Simulation summary

[r²SCAN+rVV10//rev-vdW-DF2] the reaction O2* → 2 O* on Ru(0001) precovered with 2.9 PF3 per nm², 1.02 nm² cell (remark: the same calculation in rev-vdW-DF2 missed its lab check on clean surfaces' barriers; any barrier to entering the layer is left out; the saddle is mainly another motion than the bond's breaking): energy of the activated complex relative to the reactant in the gas phase = -1.98 eV
[RPBE//rev-vdW-DF2] Rh(hfac)(CO)2* → Rh(CF3C(O)CC(CF3)O)(CO)2* + H* on Rh(111) at 4.5 C2H5 per nm² precoverage, 1.57 nm² cell, hfac: hexafluoroacetylacetonate (remark: the barrier may be too high, as the path starts above the reactants' lowest state): energy of the activated complex relative to the reactant in the gas phase = 3.42 eV, TS energy shift, covered minus clean surface, gas-referenced = 2.54 eV